DFT results

compound & symmetry & system & method & work function [eV] & experiment \\
\hline
tetragonal Ti$_2$V$_2$Mn intermetallic & No. 139 & (110) face, 8.5 Å film & r²SCAN+rVV10 & 4.79 & - \\
As3Se4 & R-3m & sheet, 2 layers & vdW-DF3-opt1 & 4.66 & - \\
Sc2ZrNiAu2Al3 & Amm2 & (010) surface, 12.5 Å film & DFT-r2SCAN & 3.78 & - \\
Ni3In4 & C2/m & (110) surface, 7.8 Å film & DFT-HSE06 & 4.09 & - \\
tetragonal Heusler FeRh$_2$Sn & - & (100) face, 4.1 Å film & PBEsol+SOC & 4.66 & - \\
Ge2SbTe4 & C2/m & (110) surface, 3.9 Å film & DFT (LDA) & 4.66 & - \\
tetragonal Ir$_8$Cu intermetallic & No. 139 & (100) face, 8.1 Å film & DFT-HSE06 & 4.62 & - \\
tetragonal CaRhBi$_2$ intermetallic & No. 129 & (100) face, 9.0 Å film & DFT-HSE06 & 3.79 & - \\
PtGaSi & P4/nmm & (100) surface, 10.3 Å film & DFT (LDA) & 4.93 & - \\
monoclinic Au & No. 12 & (110) face, 9.9 Å film & DFT-HSE06 & 5.25 & Au (fcc, Fm-3m): work function = 5.2 eV (single crystal, (110) face) \\
tetragonal Ag$_3$Cu$_4$ intermetallic & No. 139 & (100) face, 7.1 Å film & DFT-PBEsol & 4.37 & - \\
rhombohedral lanthanum chromium arsenide (LaCrAs$_2$) & No. 166 & (11$\bar{2}$0) face, 8.0 Å film & DFT-PBEsol & 3.64 & - \\